With rSCAN, we obtain for BaSrZr2As4 (P-6m2, no. 187) (SL with (m, n) = (1, 1)) a DOS within ~0.4 eV of E_F of 0.173 states/eV per atom.
Calculations on PdGa (Pm-3m, no. 221) with TM yield a DOS within ~0.4 eV of E_F of 0.363 states/eV per atom.
With MS1, we obtain for Nb2Co4AlGa (P4/mmm, no. 123) (SL with (m, n) = (1, 1)) a DOS within ~0.4 eV of E_F of 0.265 states/eV per atom, a degree of spin polarisation around E_F of 74.38 % and a maximum local spin moment of 1.162 μB.
Calculations on SnGeSi2C2 (Pmm2, no. 25) (SL with (m, n) = (2, 2)) with r2SCAN yield a DOS within ~0.4 eV of E_F of 0.173 states/eV per atom.
Calculations on Hf2Al3 (Fdd2, no. 43) with LAK yield a DOS within ~0.4 eV of E_F of 0.451 states/eV per atom.
With optB88-vdW, we obtain for Nb2NiPtGe2 (Pmc2_1, no. 26) (SL with (m, n) = (1, 1)) a DOS within ~0.4 eV of E_F of 0.622 states/eV per atom.
With HSE12, we obtain for CoSi (cobalt monosilicide) (Pnma, no. 62) a DOS within ~0.4 eV of E_F of 0.167 states/eV per atom.
Calculations on AlGa (Amm2, no. 38) (SL with (m, n) = (1, 1)) with HSE06 yield a DOS within ~0.4 eV of E_F of 0.323 states/eV per atom.
With PBEsol, we obtain for TiNi2Si2 (I4/mmm, no. 139) a DOS within ~0.4 eV of E_F of 0.680 states/eV per atom.
With mBEEF, we obtain for HfNi4Ag (F-43m, no. 216) a DOS within ~0.4 eV of E_F of 0.671 states/eV per atom.
Calculations on W4BC (P2/c) (1 + 1 superlattice) with OFR2 yield a DOS within ~0.4 eV of E_F of 0.442 states/eV per atom.
With HISS, we obtain for LaCuHgAu (C2/m, no. 12) (SL with (m, n) = (2, 2)) a DOS within ~0.4 eV of E_F of 0.483 states/eV per atom.
With HSE12s, we obtain for CuIrAl4 (Pmmn, no. 59) (SL with (m, n) = (2, 2)) a DOS within ~0.4 eV of E_F of 0.336 states/eV per atom.
With MGGAC, we obtain for HfNiCuAl (P-3m1, no. 164) a DOS within ~0.4 eV of E_F of 0.432 states/eV per atom.
Calculations on WPt2Co (Ama2, no. 40) with r2SCAN yield a DOS within ~0.4 eV of E_F of 0.652 states/eV per atom, a degree of spin polarisation around E_F of 5.78 % and a maximum local spin moment of 1.645 μB.
With TASK, we obtain for Fe4InGa (P-3m1, no. 164) (SL with (m, n) = (2, 2)) a DOS within ~0.4 eV of E_F of 0.338 states/eV per atom, a degree of spin polarisation around E_F of -13.88 % and a maximum local spin moment of 2.713 μB.
With r2SCAN, we obtain for rhombohedral LaCuO3 a DOS within ~0.4 eV of E_F of 0.245 states/eV per atom.
With PBEsol, we obtain for AgCu2Br4 (P-42m, no. 111) a DOS within ~0.4 eV of E_F of 0.871 states/eV per atom.
With r2SCAN, we obtain for MoFe3 (Cmcm, no. 63) (remark: doubtful) a DOS within ~0.4 eV of E_F of 0.771 states/eV per atom, a degree of spin polarisation around E_F of 23.17 % and a maximum local spin moment of 2.725 μB.
With r2SCAN, we obtain for Sn3Te (P4/mmm, no. 123) (remark: doubtful) a DOS within ~0.4 eV of E_F of 0.431 states/eV per atom.
Calculations on TiFeIrGa (F-43m) with PBEsol yield a DOS within ~0.4 eV of E_F of 0.342 states/eV per atom.
Calculations on CoSnPb (P4/mbm, no. 127) (SL with (m, n) = (1, 1)) with HISS yield a DOS within ~0.4 eV of E_F of 0.382 states/eV per atom.
With r2SCAN, we obtain for Hf2TiN (Cmmm, no. 65) a DOS within ~0.4 eV of E_F of 0.586 states/eV per atom.
Calculations on Ta2Pd (P4/nmm, no. 129) with PBEsol yield a DOS within ~0.4 eV of E_F of 0.785 states/eV per atom.
With PBEsol, we obtain for IrPtAl2 (P-3m1) (3 + 3 superlattice) a DOS within ~0.4 eV of E_F of 0.321 states/eV per atom.
With BEEF-vdW, we obtain for CrCo2In (Fm-3m, no. 225) a DOS within ~0.4 eV of E_F of 1.251 states/eV per atom, a degree of spin polarisation around E_F of 50.94 % and a maximum local spin moment of 1.908 μB.
Calculations on Hf3Ti3Au2 (Pmmm) (1 + 1 superlattice) with WC yield a DOS within ~0.4 eV of E_F of 0.960 states/eV per atom.
With r2SCAN, we obtain for MoTeSeF (P2/m) (1 + 1 superlattice) (remark: doubtful: the cells may differ in a second way, such as a distortion that only some of them made, so their differences needn't come from the stated change) a DOS within ~0.4 eV of E_F of 0.406 states/eV per atom.
Calculations on HfZrN2 (P6_3/mmc, no. 194) with LAK yield a DOS within ~0.4 eV of E_F of 0.089 states/eV per atom.
Calculations on Nb2Se3 (P2_1/m, no. 11) with HSEsol+SOC yield a DOS within ~0.4 eV of E_F of 0.337 states/eV per atom.
Calculations on HfZrI4Cl2 (C2, no. 5) (SL with (m, n) = (1, 1)) with r2SCAN+rVV10 (remark: doubtful: the cell's symmetry or starting geometry may have kept it from a lower structure) yield a DOS within ~0.4 eV of E_F of 0.430 states/eV per atom.
Calculations on Zr2Ta2SeSTe6 (P3m1, no. 156) (SL with (m, n) = (1, 1)) with M06-SX yield a DOS within ~0.4 eV of E_F of 0.316 states/eV per atom.